DFT results

compound	case	method	result
I adsorbed on clean Si(100)-p(2×2) with tilted dimers, 3.4 atoms/nm²	simulation cell with a 1.18 nm² cross-section parallel to the surface	r²SCAN+rVV10	mean Bader charge (added I bonded to 1 Si) -0.54 e; mean I-Si bond length (added I bonded to 1 Si) 2.461 Å
initially bare ZrN(100), after replacing 1.2 N per nm² by 3 Cl each	simulation cell with a 0.84 nm² cross-section parallel to the surface	r²SCAN+rVV10	mean Bader charge (added Cl bonded to 1 Zr) -0.71 e; mean Cl-Zr bond length (added Cl bonded to 1 Zr) 2.437 Å